First-principles data

K2Ba5Mg4Mn8As12 (I4/mmm) by r2SCAN+rVV10 -> bulk modulus 45 GPa
NiPdSb$_{2}$(11$\bar{2}$0) surface (P$\bar{3}$m1), non-spin-polarized by r2SCAN+rVV10 -> surface energy 1.12 J/m²
Ir6ZnAl5 (P4/mmm), (001) surface by r2SCAN (remark: on the Ir side of (001), with the saddle 0.05 eV below the gas) -> barrier to splitting gaseous H2O in r2SCAN 0.00 eV
K3Ba(CN2)(OCN)3 (P1) by derived from HSE06, and from the study of self-trapping (r2SCAN, with the carrier's self-interaction removed), with any spin-orbit correction -> theoretical band gap, with any spin-orbit shift, less the depth of the self-trapped hole's level 2.54 eV
Ni$_{4}$Sb$_{9}$Sn$_{3}$ (Cm), neutral $\mathrm{V_{Ni}}$ by r2SCAN -> change of the net moment by a vacancy 0.00 μB
Zn19Hf11Zr8TaN40 (Cm) by r2SCAN -> bulk modulus 189 GPa
Cs$_{4}$Cu$_{2}$Ga$_{2}$Li$_{4}$S$_{3}$Se$_{5}$(010) surface (C2) by r2SCAN (remark: may be polar) -> surface energy 0.39 J/m²
Al$_{2}$NiSc(041) surface (Cmcm), non-spin-polarized by r2SCAN -> surface energy 1.75 J/m²
CuGaMg$_{30}$O$_{72}$V$_{16}$ (P3) by r2SCAN -> formation energy -2.73 eV per atom
Co$_{2}$Ni$_{5}$O$_{14}$Sr (P$\bar{1}$) by r2SCAN+U -> bulk modulus 76 GPa
Hf2GaN (P63/mmc), (20-21) surface by r2SCAN -> surface energy 1.82 J/m²
NbTe2I2 (C2/m), (110) surface by r2SCAN+rVV10 -> surface energy 0.21 J/m²
Hf$_{2}$Te$_{11}$ (Amm2) by r2SCAN+D4 -> exfoliation energy 11.7 meV/Å²
CuHfRbS$_{3}$ (Cmcm) by r2SCAN -> formation energy -1.48 eV per atom
AcH$_{2}$N$_{2}$Na (Cm) by r2SCAN -> formation energy -0.75 eV per atom
FeOs (P4/mmm), non-spin-polarized by r2SCAN -> density 16.86 g/cm³, cohesive energy 5.94 eV/atom, states at Fermi level 1.177 per eV per atom
Ga$_{2}$HfS$_{4}$ (P3m1) by DD-RSH-CAM with spin-orbit coupling -> theoretical band gap 1.71 eV
Al$_{5}$Co$_{4}$Mn(11$\bar{2}$0) surface (R$\bar{3}$m) by r2SCAN -> work function 4.68 eV
Ir6Pt2B8IBr2 (P-1, No. 2) by PBEsol -> formation energy -0.16 eV per atom
Bi7Ta3O18 (C2/m) by r2SCAN -> energy of a vacancy of O in a face 3.98 eV
Hg$_{2}$I$_{8}$PdRb$_{2}$ (C2/m) by DD-r2SCANH with spin-orbit coupling -> theoretical band gap 2.45 eV
InPdSn (P4$_{2}$/mmc) by r2SCAN -> volume 22.2 Å³ per atom
La$_{6}$O$_{36}$Sb$_{6}$SiTcTi$_{4}$ (P3) by r2SCAN -> shear modulus 57 GPa, Young's modulus 152 GPa
Be$_{6}$MgN$_{4}$ (P$\bar{3}$m1) by r2SCAN -> volume 7.6 Å³ per atom
Ca2LaYGa2O8 (P21/m), (010) surface by r2SCAN -> surface energy 1.27 J/m²
Gd2MgB4O10 (P21/c) by r2SCAN -> largest atomic moment 6.85 μB, magnetisation 0.00 T, lead of parallel spins over the best other order -2 meV per magnetic atom
NiCu2Be2 (P4/mbm), (310) surface by r2SCAN -> adsorption energy of H by r2SCAN -0.73 eV, adsorption energy of CH3 by r2SCAN 0.51 eV, adsorption energy of H less that of CH3 by r2SCAN -1.24 eV
Rb3MoO5 (I4/mcm) by r2SCAN+U -> bulk modulus 26 GPa
As$_{2}$Ca$_{5}$Se$_{6}$Sr$_{2}$Zn$_{2}$ (P$\bar{3}$m1) by r2SCAN+rVV10 -> theoretical least direct gap 1.03 eV
STa$_{2}$ (P4/mmm) by r2SCAN+rVV10 -> density 12.85 g/cm³, cohesive energy 7.25 eV/atom, states at Fermi level 0.506 per eV per atom
GeTh (P6$_{3}$/mmc) by r2SCAN -> density 9.06 g/cm³, cohesive energy 5.76 eV/atom, states at Fermi level 0.255 per eV per atom; vs measured: GeTh (NaCl type, Fm-3m): density 9.17 g/cm³ (X-ray)
CrO$_{5}$Sr$_{3}$(101) surface (P4/ncc), on: anion by r2SCAN+U -> adsorption energy of H on an anion -1.08 eV